Task: estimate the HSE06 result for a pair made of O-site F and O-site N (F$_{O}$–N$_{O}$) in bixbyite indium(III) oxide (charge +1, spin 1/2, about C1 symmetry, nucleus: In with 1 N at 2.11 Å, 4 O at 2.16 to 2.19 Å and 1 F at 2.28 Å, 2.11 Å from the atom with the most spin) (remark: the isotropic part lacks core polarization).
Answer: isotropic hyperfine coupling constant a$_{iso}$ for ¹¹⁵In -229 MHz and anisotropic ¹¹⁵In hyperfine interaction constant b (A∥ = a + 2b) -3.48 MHz

Task: estimate the r2SCAN on HSE06 geometries result for a pair made of a Ga-on-Zn antisite and a Zn vacancy (Ga$_{Zn}$–V$_{Zn}$) in monoclinic IGZO [P2/m] (Ga and Zn ordered in rows, charge 0, spin 1/2, about Cs symmetry, nucleus: In with 6 O at 2.12 to 2.22 Å, 2.22 Å from the atom with the most spin) (remark: this charge is never the stable one; the isotropic part lacks core polarization).
Answer: isotropic hyperfine coupling constant a$_{iso}$ for ¹¹⁵In -151 MHz and anisotropic ¹¹⁵In hyperfine interaction constant b (A∥ = a + 2b) 0.51 MHz